Li4InH4 (I4/m)
functional: DFT-PBEsol
density of states within about 0.2 eV of the Fermi level: 0.103 states/eV per atom

HfNbC2 (R-3m)
functional: DFT-PBE
density of states within about 0.2 eV of the Fermi level: 0.324 states/eV per atom
mean Fermi velocity: 6.286 10⁵ m/s

Ni3Fe (R-3m), -3.6% [0001] uniaxial strain
functional: DFT-r2SCAN
density of states within about 0.2 eV of the Fermi level: 0.987 states/eV per atom
mean Fermi velocity: 3.263 10⁵ m/s
spin polarisation near the Fermi level: -72.56 %
largest spin moment on one atom: 2.792 μB
measured: unstrained Ni3Fe (phase not stated): ordered moment 2.91 μB (for Fe)

PtPdSi2 (Pmn21)
functional: LDA (VWN)
density of states within about 0.2 eV of the Fermi level: 0.254 states/eV per atom

A15 Mo3Ge, at the lattice parameters of Mo3Si
functional: DFT-PBE
density of states within about 0.2 eV of the Fermi level: 0.523 states/eV per atom

TiPBr, 2D sheet, uniaxially strained in-plane by -3%, normal to a shortest lattice vector
functional: optB88-vdW
density of states within about 0.2 eV of the Fermi level: 0.182 states/eV per atom

Sr2MnFeO6 (Fm-3m), external pressure of 7.5 GPa
functional: DFT-PBEsol
density of states within about 0.2 eV of the Fermi level: 0.328 states/eV per atom
spin polarisation near the Fermi level: 37.71 %
largest spin moment on one atom: 2.841 μB

LiTi3S6 (P-3m1), +2% (0001) biaxial strain
functional: GFN1-xTB (tight binding)
remark: doubtful: it relaxed to a cell whose proportions differ from the given one's by over 8%
density of states within about 0.2 eV of the Fermi level: 1.197 states/eV per atom
energy relative to the unstrained cell: 4.898 meV/atom
mean in-plane stress, positive in tension: 2.204 GPa

CdCu (Amm2), at the lattice parameters of AuCu
functional: DFT-PBEsol
density of states within about 0.2 eV of the Fermi level: 0.301 states/eV per atom
mean Fermi velocity: 12.45 10⁵ m/s

cubic perovskite SrNbO3 (Pm-3m), -0.5% uniaxial strain along [110]
functional: WC
density of states within about 0.2 eV of the Fermi level: 0.248 states/eV per atom

NbWGeSi3 (Cm)
functional: DFT-r2SCAN
density of states within about 0.2 eV of the Fermi level: 0.242 states/eV per atom

Ge7C (Amm2)
functional: DFT-PBEsol
density of states within about 0.2 eV of the Fermi level: 0.140 states/eV per atom